DFT results

Within r2SCAN, interstitial B at the Σ5 (310)[001] symmetric tilt grain boundary in bcc Mo (one B atom per 0.31 nm² of GB area, tension normal to the GB at 0 K, lateral lattice parameters fixed, 52-site bicrystal, minimum width 5.2 Å, GB spacing 13 Å, strain relative to the length of the clean bicrystal) is found to have a distance between the Mo-Mo neighbours that the load stretches most (at 0% strain) of 2.80 Å and a max. cavity radius r$_{max}$ (to nearest nucleus, ε = 0%) of 2.3 angstrom.